Crystal, System, Functional, Remark, Result
the reaction Ir(CH2CHCH2)3* → Ir(CH2CHCH2)2* + CH2CHCH2* on Ir(111) precovered with 3.7 CH3C per nm², 1.61 nm² cell, optB88-vdW//rev-vdW-DF2, the same calculation in rev-vdW-DF2 missed its lab check on clean surfaces' barriers, activation barrier relative to the adsorbed reactant 1.15 eV; reverse activation barrier from the separately adsorbed products 3.75 eV; transition-state energy relative to the gas-phase reactant 0.25 eV
amorphous InGaZnO4 (cooled at 3 K/ps), "O atom (neighbours Ga at 1.81 Å (which has 4 O), Zn at 1.94 Å (5 O), Zn at 1.99 Å (3 O); 2.85 Å from the defect) at an O vacancy (charge 0; the missing O was bonded to 1 In, 1 Ga and 1 Zn; nearest metals In at 1.7 Å, Zn at 2.0 Å, Ga at 2.1 Å, Zn at 2.8 Å and Ga at 3.1 Å), 1 eV broadening, energy scale calibrated to ZnO's measured peak", LAK with a full core hole on r2SCAN geometries, such values missed their lab check; a learned potential made the glass; it may ionize in a larger cell, "E_onset (O K-edge, σ = 0.25 Mb) 531.49 eV; centroid energy of the O K-edge absorption spectrum between 528 and 548 eV 538.54 eV; 1st peak energy in O K-XANES (of 3 peaks) 535.1 eV; position of the 2nd of 3 oxygen K-edge absorption peaks 540.5 eV; energy of the 3rd of 3 peaks in the O K-edge XAS spectrum 542.6 eV"